DFT results

## amorphous SiO2 with 4.1 OH per nm², reaction [C4H7O2]* + MoO2Cl2 → Cl* + [C4H7O2]MoO2Cl at a full inhibitor layer of butanoic acid (bound by nPrCOOH + OH* → C4H7O2* + H2O; 3.4 per nm²), 1.45 nm² cell, gas at 10 Pa
transition-state theory on ωB97M-V//r²SCAN+rVV10 results
remark: not checked against measurements; one patch of a glass that a learned potential made; the slab has a lower form; with estimated vibrations
log10 of the rate constant of the reaction from the adsorbed state in s⁻¹ (400 °C): -1.4

## a-Si<sub>3</sub>N<sub>4</sub> slab terminated by NH<sub>2</sub> (4.3 nm⁻²) and NH (4.3 nm⁻²), reaction N-H* + HfCp(NMe2)3 → N-Hf(C5H5)(NMe2)2* + HNMe2 (HfCp(NMe2)3 = (cyclopentadienyl)tris(dimethylamido)hafnium) at a full inhibitor layer of pivalic acid (bound by tBuCOOH + NH2* → C5H9O2* + NH3; 3.4 per nm²), cell footprint 1.16 nm², gas pressure set to 10 Pa
transition-state theory on ωB97M-V//r²SCAN+rVV10 results
remark: not checked against measurements; from a constrained structure, not a true saddle; its edge-sharing tetrahedra may be unusually reactive; one patch of a glass that a learned potential made; the slab has a lower form; with estimated vibrations
log10 of the rate constant of the reaction from the adsorbed state in s⁻¹ (250 °C): -85.5

## OH-terminated amorphous Al<sub>2</sub>O<sub>3</sub> (7.2 OH nm⁻²), reaction O-H* + Mo(PhEt)2 → O-Mo(PhEt)(PhEt·H)* (Mo(PhEt)2 = bis(ethylbenzene)molybdenum) at a full inhibitor layer of acetic acid (bound by AcOH + OH* → C2H3O2* + H2O; 5.4 per nm²), cell footprint 1.11 nm², gas pressure set to 10 Pa
transition-state theory on optB88-vdW//r²SCAN+rVV10 results
remark: not checked against measurements; an unconfirmed saddle; one patch of a glass that a learned potential made; the reference layer relaxed to a lower form; the slab has a lower form; with estimated vibrations
log10 of the rate constant of the reaction from the adsorbed state in s⁻¹ (250 °C): -31.3

## clean molybdenum (110) surface, reaction HCOOH → O2CH* + H* (by O-H scission), cell footprint 1.12 nm², gas pressure set to 10 Pa
transition-state theory on rev-vdW-DF2//r²SCAN+rVV10 results
remark: this method missed its lab check on sticking probabilities; with estimated vibrations
log10 of the rate constant of the reaction from the adsorbed state in s⁻¹ (250 °C): 9.0